According to ωB97X-D3(BJ), the bimolecular gas-phase exchange SiCl(CH3)3 + Si2H6 → SiHCl(CH3)2 + CH3SiH2SiH3 has an activation entropy at 298 K and 1 bar relative to the separated reactants on the singlet surface of -169.4 J/(mol K) and a ZPE(TS) − ΣZPE(isolated reactants) for the singlet path of 9.3 kJ mol⁻¹.
At the dielectric-dependent r2SCAN hybrid on r2SCAN geometries level, Fe on Si's site at the Lomer edge dislocation in Si (silicon) (Fd-3m) (Burgers vector 1/2⟨110⟩, line along ⟨110⟩, glide plane (001), core structure: 5/7 ring, one defect per 15.4 Å of line) (remark: the same calculation in r2SCAN missed its lab check; the crystal between the cell's cores is strongly sheared) shows an Eb to the dislocation (q = -1, Eb > 0 attractive) of 0.97 eV.
According to CCSD(T)//ωB97X-D3(BJ), gaseous PtCl(CO)2 (name: dicarbonylchloroplatinum) (remark: not checked against measurements) has a first vertical ionization energy of 8.67 eV, an IP_ad of 8.40 eV, a vertical electron affinity EA_v of 2.34 eV, an AEA of 3.14 eV and a VDE (anion) of 3.99 eV.
According to B2GP-PLYP-D3(BJ)//ωB97X-D3(BJ), gaseous PdCl2⁺ (quartet, cation of: palladium dichloride) (remark: the doublet is spin-contaminated, so the true gap may differ much) has an electronic energy of the doublet relative to the quartet of 0.19 eV.
According to PBE0-D3(BJ), gaseous ZnCl(NEt2) has a Zn-Cl bond length (central atom to ligand) of 2.078 angstrom, a Zn-N bond length (central atom to ligand) of 1.798 angstrom, an IAO charge on the central Zn of 1.33 e and a Bader charge of the central Zn atom of 1.08 e.
At the r2SCAN+rVV10 level, the reaction Ru(tmm)(CO)3 → Ru(tmm)(CO)2* + CO (Ru(tmm)(CO)3 = tricarbonyl(trimethylenemethane)ruthenium) on a-SiO2 with an OH site density of 4.1 sites/nm² (in-plane cell area 1.45 nm²) (remark: one patch of a glass that a learned potential made; the slab has a lower form) shows a length of the new Ru-O bond in the product of 2.35 angstrom.
At the PBEsol ΔSCF on r2SCAN+rVV10 geometries level, a C atom (in C5H7O2; bonded to 3 H and C; one of 2 alike) of reacted acetylacetone (enol) (split into C5H7O2 (on N and Si) and H (on N)) on bare β-Si3N4 (0001) surface (coverage = 0.67/nm2) (remark: its lab check passed, but had no case like this; the surface is metastable, as it has a lower form; other products may be lower) shows a C 1s BE (vs. E_vac of the adsorbate-free surface, one-point calibration to experiment) of 290.11 eV.
At the r2SCAN ΔSCF on r2SCAN+rVV10 geometries level, a C atom (in C4H10Ga; bonded to 2 H, C and Ga; one of 2 alike) of the adsorbed product of the step O-H* + GaEt3 → O-GaEt2* + C2H6 on (0001)-oriented α-Al2O3 with its surface hydroxylated to 15.3 bridging OH per nm² (coverage = 0.73/nm2) (remark: its lab check passed, but had no case like this; the product may have lower forms) shows a C 1s BE (vs. E_vac of the adsorbate-free surface, one-point calibration to experiment) of 287.64 eV.
According to transition-state theory on optB88-vdW//r2SCAN+rVV10, the reaction BuSH → SBu* + H* (by S-H scission; BuSH = butanethiol) on 1 ML H(fcc)/Ru(0001) (1.01 nm² slab cell, gas phase at 10 Pa) (remark: r2SCAN+rVV10 missed its lab check on sticking probabilities; assumes that the H is carried off) has a log10 of the site-normalized net reaction rate in s⁻¹ at 150 °C, with competing channels neglected of -4.6, a log10 of the site-normalized net reaction rate in s⁻¹ at 250 °C, with competing channels neglected of -3.9, a log10 of the site-normalized net reaction rate in s⁻¹ at 350 °C, with competing channels neglected of -3.4 and a log10 of the site-normalized net reaction rate in s⁻¹ at 450 °C, with competing channels neglected of -3.0.
At the r2SCAN-D4//PBE0-D3(BJ) level, gaseous PdCl2 (remark: spin-orbit coupling is treated only roughly; the program warned about an electronic state) shows an EBS(MS = 0) − E(S = 1) of 15.1 kJ mol⁻¹.
At the HSE06 on r2SCAN+rVV10 geometries level, the 2-cation-layer unsupported (112) slab of anatase TiO2 (space group I41/amd) (clean surface) (remark: not checked against measurements; the film left that phase as it relaxed, and what it became depends on the search; these methods wrongly put other TiO2 phases below rutile) shows a ΔE vs. bulk rutile (P42/mnm) of 469.0 meV per cation.
According to rev-vdW-DF2, the Si-terminated TaSi2(10-12) slab with Mg substituted at one Si site 4.2 Å below the surface has a vertical position of Mg above the clean surface's outermost atoms of -4.09 angstrom, a Δr(Mg) relative to the lattice site of 0.08 angstrom, a Mg–Si NN distance of 2.59 angstrom, a Mg–Ta NN distance of 2.75 angstrom, a net Bader charge of Mg of 1.46 e and a largest atomic displacement in the host lattice of 0.23 angstrom.
At the r2SCAN-D4/SMD//B3LYP-D4 with no outer waters level, the aqueous conversion of [Fe(CN)(H2O)5]⁺ (octahedral, quintet, ligand bound by 1 C) to [Fe(CN)(H2O)4]⁺ (trigonal bipyramidal, quintet, ligand bound by 1 C) (balanced by liquid water; ligand, in any protonation state: cyanide) (remark: not checked against measurements) shows a change in standard Gibbs free energy at 25 °C of 11.5 kJ mol⁻¹.
According to optB88-vdW//rev-vdW-DF2, C2H2(ads) → 2 CH(ads) on Rh(111) with 4.0 preadsorbed I atoms per nm² (slab cell with a surface area of 1.01 nm²) (remark: the same calculation in rev-vdW-DF2 missed its lab check on clean surfaces' barriers; only an estimate, as no saddle converged; the clean surface's value is doubtful) has a TS energy shift, covered minus clean surface, gas-referenced of 0.42 eV.
According to r2SCAN+rVV10, adsorbed Cl2 on the clean (001) surface of C54-TiSi2 (coverage 0.64 per nm², reacted: split into 2 × Cl (on Ti), 1 Cl-Cl bond opened) (remark: the thin slab distorts; the surface is metastable, as it has a lower form) has a net Bader charge on the adsorbate's original atoms of -1.27 e and a work function shift upon adsorption of 0.63 eV.
According to r2SCAN + Boltzmann transport with a constant mean free path, CsRh2As2 (I4/mmm) (r2SCAN structure) (remark: this method missed its lab check; so anisotropic that a polycrystal's value can lie far from the mean) has an initial slope dρ_H/dB of the ordinary Hall resistivity for B ∥ a at 295 K (negative if electron-like) of -8.27 ×10⁻¹⁰ m³/C, an ordinary part of the weak-field Hall coefficient at 295 K for H//c (RH < 0 if electron-like) of -9.02 ×10⁻¹⁰ m³/C and an ordinary RH at 295 K (low-field limit, directional average, negative if electron-like) of -8.52 ×10⁻¹⁰ m³/C.